First-principles data

r2SCAN + harmonic transition-state theory gives N migration by the interstitial mechanism in Ru2Al3 (space group I4/mmm) (in the fastest direction, within the (001) plane) (remark: not checked against measurements; reaching this path from the most stable site may cost more) a log10 of the diffusivity in m²/s (100 °C) of -24.8, a log10 of the diffusivity in m²/s (400 °C) of -16.5, a log10 of the diffusivity in m²/s (800 °C) of -12.7, an activation energy of diffusion (Arrhenius slope at 400 °C) of 1.38 eV and a log10 of the diffusion prefactor D0 in m²/s (400 °C) of -6.2.
r2SCAN + harmonic transition-state theory predicts that P diffusing interstitially in nickel monosilicide (NiSi) (space group Pnma) (at rest P takes a site of Ni and pushes that atom out, in the slowest direction, along [001]) (remark: not checked against measurements; one saddle of the network is mostly a move of host atoms, with an assumed prefactor; most of the impurity would be trapped at vacancies, so a measured diffusivity would be lower; reaching this path from the most stable site may cost more) has a log10 of the diffusivity in m²/s (100 °C) of -31.2, a log10 of the diffusivity in m²/s (400 °C) of -19.9, a log10 of the diffusivity in m²/s (800 °C) of -14.9, an activation energy of diffusion (Arrhenius slope at 400 °C) of 1.86 eV and a log10 of the diffusion prefactor D0 in m²/s (400 °C) of -6.0.
PBEsol + harmonic transition-state theory on rescaled r2SCAN geometries and vibrations gives C diffusing interstitially in dititanium nitride (Ti2N) (space group P42/mnm) (at rest C takes a site of N and pushes that atom out, in the slowest direction, within the (001) plane) (remark: not checked against measurements; the lowest interstitial has a host atom off its site, which may take a high barrier to reach; in the undisturbed crystal it would dissolve less, bind to vacancies much more strongly and perhaps move faster; reaching this path from the most stable site may cost more) a log10 of the diffusivity in m²/s (100 °C) of -47.0, a log10 of the diffusivity in m²/s (400 °C) of -29.4, a log10 of the diffusivity in m²/s (800 °C) of -21.3, an activation energy of diffusion (Arrhenius slope at 400 °C) of 2.90 eV and a log10 of the diffusion prefactor D0 in m²/s (400 °C) of -7.7.
r2SCAN + harmonic transition-state theory gives an extra O atom in amorphous Ru37Ta37N26 (mean over cells, no tunneling) (remark: not checked against measurements; an unconverged hop may be higher; for H in metallic glasses such barriers are mostly above the measured ones; a learned potential made the glass; may be off by several orders of magnitude) a log10 of the diffusivity in m²/s (25 °C) of -48.2, a log10 of the diffusivity in m²/s (100 °C) of -39.8 and a log10 of the diffusivity in m²/s (400 °C) of -25.1.
r2SCAN + harmonic transition-state theory gives C diffusing interstitially in copper (Cu) (space group Fm-3m) (remark: this method missed its lab check on diffusivities) a log10 of the diffusivity in m²/s (100 °C) of -21.2, a log10 of the diffusivity in m²/s (400 °C) of -14.2, a log10 of the diffusivity in m²/s (800 °C) of -11.0, an activation energy of diffusion (Arrhenius slope at 400 °C) of 1.16 eV and a log10 of the diffusion prefactor D0 in m²/s (400 °C) of -5.6.
RPBE + harmonic transition-state theory on rescaled r2SCAN geometries and vibrations predicts that C diffusing interstitially in tungsten (W) (space group Im-3m) (remark: the same calculation in r2SCAN missed its lab check on diffusivities) has a log10 of the diffusivity in m²/s (100 °C) of -26.3, a log10 of the diffusivity in m²/s (400 °C) of -17.5, a log10 of the diffusivity in m²/s (800 °C) of -13.4, an activation energy of diffusion (Arrhenius slope at 400 °C) of 1.46 eV and a log10 of the diffusion prefactor D0 in m²/s (400 °C) of -6.6.
r2SCAN + harmonic transition-state theory gives one additional Cl atom incorporated in an amorphous Ta4N5 matrix (mean over cells, no tunneling) (remark: not checked against measurements; a most stable site has a host atom moved to another place, and a lower one may have been missed; the glass itself settled at a site, which makes this unsure; an unconverged hop may be higher; leaves out a cell with no converged saddle; for H in metallic glasses such barriers are mostly above the measured ones; a learned potential made the glass; may be off by several orders of magnitude) a log10 of the diffusivity in m²/s (25 °C) of -68.0, a log10 of the diffusivity in m²/s (100 °C) of -55.6 and a log10 of the diffusivity in m²/s (400 °C) of -33.8.
r2SCAN+rVV10 + harmonic transition-state theory on rescaled r2SCAN geometries and vibrations gives Cl diffusing interstitially in copper dialuminide (CuAl2) (space group I4/mcm) (in the fastest direction, along [001]) (remark: not checked against measurements; most of the impurity would be trapped at vacancies, so a measured diffusivity would be lower) a log10 of the diffusivity in m²/s (100 °C) of -21.6, a log10 of the diffusivity in m²/s (400 °C) of -14.8, a log10 of the diffusivity in m²/s (800 °C) of -11.6, an activation energy of diffusion (Arrhenius slope at 400 °C) of 1.13 eV and a log10 of the diffusion prefactor D0 in m²/s (400 °C) of -6.3.
r2SCAN + harmonic transition-state theory gives one additional Cl atom incorporated in an amorphous Ta36Si14N50 matrix (mean over cells, no tunneling) (remark: not checked against measurements; a most stable site has a host atom moved to another place, and a lower one may have been missed; the glass itself settled at a site, which makes this unsure; leaves out a cell with no converged saddle; for H in metallic glasses such barriers are mostly above the measured ones; a learned potential made the glass; may be off by several orders of magnitude) a log10 of the diffusivity in m²/s (25 °C) of -81.0, a log10 of the diffusivity in m²/s (100 °C) of -66.1 and a log10 of the diffusivity in m²/s (400 °C) of -39.8.
r2SCAN + harmonic transition-state theory gives O migration by the interstitial mechanism in TiSi (space group Pnma) (in the slowest direction, along [001]) (remark: not checked against measurements; most of the impurity would be trapped at vacancies, so a measured diffusivity would be lower) a log10 of the diffusivity in m²/s (100 °C) of -24.0, a log10 of the diffusivity in m²/s (400 °C) of -16.1, a log10 of the diffusivity in m²/s (800 °C) of -12.5, an activation energy of diffusion (Arrhenius slope at 400 °C) of 1.30 eV and a log10 of the diffusion prefactor D0 in m²/s (400 °C) of -6.3.
RPBE + harmonic transition-state theory on rescaled r2SCAN geometries and vibrations gives O diffusing interstitially in rhodium silicide (RhSi) (space group Pnma) (in the slowest direction, along [100]) (remark: not checked against measurements; rough, as the barrier is comparable to kT) a log10 of the diffusivity in m²/s (100 °C) of -24.5, a log10 of the diffusivity in m²/s (400 °C) of -16.3, a log10 of the diffusivity in m²/s (800 °C) of -12.4, an activation energy of diffusion (Arrhenius slope at 400 °C) of 1.37 eV and a log10 of the diffusion prefactor D0 in m²/s (400 °C) of -6.0.
PBEsol + harmonic transition-state theory on rescaled r2SCAN geometries and vibrations gives O diffusing interstitially in pentatitanium trisilicide (Ti5Si3) (space group P63/mcm) (in the slowest direction, within the (001) plane) (remark: not checked against measurements) a log10 of the diffusivity in m²/s (100 °C) of -68.8, a log10 of the diffusivity in m²/s (400 °C) of -40.6, a log10 of the diffusivity in m²/s (800 °C) of -27.6, an activation energy of diffusion (Arrhenius slope at 400 °C) of 4.69 eV and a log10 of the diffusion prefactor D0 in m²/s (400 °C) of -5.5.